{"formula": "UCoGa5", "sg": "P4/mmm, #123", "xc": "r2SCAN meta-GGA", "plasma frequency [eV]": 3.11, "rms Fermi velocity [×10⁵ m/s]": 3.62, "resistivity times mean free path [×10⁻¹⁶ Ω m²]": 20.2, "lowest plasma frequency [eV]": 2.87, "highest plasma frequency [eV]": 3.22, "resistivity times mean free path along best axis [×10⁻¹⁶ Ω m²]": 19.9}
{"formula": "Ag2CdSiO4", "sg": "I-4, #82", "xc": "r2SCAN meta-GGA", "mean Bader basin volume (Ag) [Å³]": 17.9, "mean Bader basin volume (Cd) [Å³]": 14.9, "mean Bader basin volume (Si) [Å³]": 2.8, "mean Bader basin volume (O) [Å³]": 13.2}
{"formula": "Mg3Hf5", "sg": "Pmm2", "xc": "r2SCAN meta-GGA", "resistivity times mean free path along worst axis [×10⁻¹⁶ Ω m²]": 74.0}
{"formula": "Pb3CdF8", "sg": "Pm-3m, #221", "xc": "HSE06 hybrid DFT", "computed band gap [eV]": 5.64}
{"formula": "Cu2PdGe", "sg": "I-4m2, #119", "xc": "r2SCAN meta-GGA", "resistivity times mean free path along worst axis [×10⁻¹⁶ Ω m²]": 8.61}
{"formula": "ZnIn2CrF6", "sg": "I4/mmm, #139", "xc": "r2SCAN+U", "mean Bader basin volume (Zn) [Å³]": 8.5, "mean Bader basin volume (In) [Å³]": 24.2, "mean Bader basin volume (Cr) [Å³]": 10.4, "mean Bader basin volume (F) [Å³]": 13.3}
{"formula": "Sc2AgIn3", "sg": "Pmm2, #25", "xc": "r2SCAN meta-GGA", "elastic constant (C11) [GPa]": 118, "elastic constant (C12) [GPa]": 43.0, "elastic constant (C13) [GPa]": 40.9, "elastic constant (C22) [GPa]": 134, "elastic constant (C23) [GPa]": 65.8, "elastic constant (C33) [GPa]": 138}
{"formula": "LaSc2Au4Al", "sg": "R-3m, #166", "xc": "r2SCAN meta-GGA", "states at the Fermi level [per eV per atom]": 0.49}